Simulation summary

Cu2GeS2Se (Imm2, No. 44) by HISS (remark: doubtful) => calculated E_g^dir 1.098 eV